Q: What does MACE-MPA-0 (machine-learned potential) give for the (11-20) surface plane of Ta4AuSiC2 (P-6m2) (4.8 Å film)?
A: The surface energy per unit area is 2.33 J/m2.